First-principles data

Q: What does r2SCAN+rVV10 give for trigonal Sn2Ba (P-3m1) (remark: only rough, in a semimetal)?
A: The E_p,mid/E_p,max of the three principal plasma energies is 1.

Task: estimate the r2SCAN+rVV10 result for RaAc2Te3S3 (C2/m).
Answer: E_p,mid/E_p,max of the three principal plasma energies 0.98